Simulation summary

Crystal  Symmetry  Case  Functional  Remark  Result
free pair of neutral zinc and lutetium atoms  -  lowest electronic state found, relative to the separate atoms  scalar-relativistic ωB97M-V  not checked against measurements  pair interaction energy at an interatomic distance of 1.4 Å 27.77 eV; pair interaction energy at an interatomic distance of 1.5 Å 18.93 eV; pair interaction energy at an interatomic distance of 1.6 Å 13.16 eV; pair interaction energy at an interatomic distance of 1.8 Å 6.657 eV; pair interaction energy at an interatomic distance of 2 Å 3.347 eV; pair interaction energy at an interatomic distance of 2.2 Å 1.440 eV
gas-phase dissociation Ir(C5Me5)(C2H4)⁺ → Ir(C2H4)⁺ + C5Me5  -  -  ωB97M-V//ωB97X-D3(BJ)  not checked against measurements  fragmentation energy at 0 K 5.33 eV
amorphous WO3 with 4.1 × 10¹⁴ OH/cm² (model of W native oxide)  -  bis(cyclopentadienyl)dimethylhafnium adsorbed, 1.46 nm² cell  transition-state theory on rev-vdW-DF2//r2SCAN+rVV10  not checked against measurements; one patch of a glass that a learned potential made  Arrhenius parameter Ea of molecular desorption at 250 °C 0.71 eV; base-10 logarithm of the rate constant for desorption of the intact molecule in s⁻¹ at 150 °C 9.3; base-10 logarithm of the rate constant for desorption of the intact molecule in s⁻¹ at 250 °C 10.9; base-10 logarithm of the rate constant for desorption of the intact molecule in s⁻¹ at 350 °C 12.0; base-10 logarithm of the rate constant for desorption of the intact molecule in s⁻¹ at 450 °C 12.8
hydrogen adatom on iodine-precovered molybdenum (110) (6.2 × 10¹⁴ I atoms/cm²)  -  1.12 nm² cell  rev-vdW-DF2  this method missed its lab check on clean surfaces  H2(g)-referenced formation energy -0.60 eV; change in adsorption energy relative to the clean surface (positive = weaker binding) 0.11 eV
reaction ZrHF(g) → ZrF(g) + H(g)  -  -  B2GP-PLYP-D3(BJ)//ωB97X-D3(BJ)  not checked against measurements; a ground state's spin is unsure; spin-contaminated  bond dissociation energy D_0 2.90 eV
CdY2Ge2  P4/mbm  r2SCAN structure  HSE06 hybrid DFT  -  average carrier speed at the Fermi level 6.12 ×10⁵ m/s
CO adsorbed on Si-terminated CoSi2(111)  -  -  r2SCAN+rVV10//rev-vdW-DF2  the same calculation in rev-vdW-DF2 missed its lab check on binding energies  harmonic-oscillator adsorption free energy at 10 Pa, 200 °C -0.57 eV; harmonic-oscillator adsorption free energy at 10 Pa, 300 °C -0.33 eV; harmonic-oscillator adsorption free energy at 10 Pa, 400 °C -0.10 eV
gaseous MoMeF⁺  -  quartet, cation of: fluoro(methyl)molybdenum  ωB97X-D3(BJ)  -  energy of zero-point vibrations 0.986 eV; smallest harmonic wavenumber 151 cm⁻¹; highest harmonic vibrational frequency 3130 cm⁻¹